First-principles data

We ran DFT-PBEsol on TaTi3Si8 [C222] and found that its enthalpy of formation is -0.7 eV per atom.